Compound  Space group  System  Functional  Remark  Base-10 logarithm of the solid solubility of carbon at 100 °C in atoms per matrix atom  Base-10 logarithm of the solid solubility of carbon at 400 °C in atoms per matrix atom  Base-10 logarithm of the solid solubility of carbon at 800 °C in atoms per matrix atom
ruthenia  P42/mnm  C interstitial, under 1 bar each of CH4 and H2, if no compound forms  DFT (r2SCAN)  not checked against measurements; run without spin, though r2SCAN would give the crystal moments  -43.2  -21.8  -11.6